Crystal & Method & Remark & Calculated gap with tail states [eV] \\
\hline
amorphous InGaZnO4 of low density (4.75 g/cm³) & hybrid DFT (HSE06) & a learned potential made the glass; this method's gaps are too narrow, to judge by measurements; larger cells give narrower gaps & 2.61 \\
amorphous SiO2 of ordinary density, built by bond switching & DD-PBE0 on r2SCAN+rVV10 cells & the glass is a bond-switching model & 10.63 \\
amorphous Sn–Zn mixed oxide, Sn:Zn = 1:2 in at.% & TASK & a learned potential made the glass; not checked against measurements; this method's gaps are too narrow, to judge by measurements on In-Ga-Zn oxides; larger cells give narrower gaps & 2.13 \\